Calculated properties

| crystal | symmetry | functional | remark | volume [Å³/atom] |
|---|---|---|---|---|
| Pt₇Co | Fm3̄m | HISS | doubtful | 14.8 |